Computed values

hydroxylated α-cristobalite SiO₂(101) (single silanols, 4.9 OH/nm²), O atom (in C5HCuF6O2; bonded to C and Cu; one of 2 alike) of the adsorbed product of the step O-H* + Cu(hfac)2 → O-Cu(hfac)* + Hhfac, at a coverage of 0.61/nm² by r2SCAN+rVV10 (remark: the product may have lower forms) -> bond length d(O-C) 1.26 Å, bond length d(O-Cu) 1.87 Å, height h above the top non-H atom of the adsorbate-free slab 2.4 Å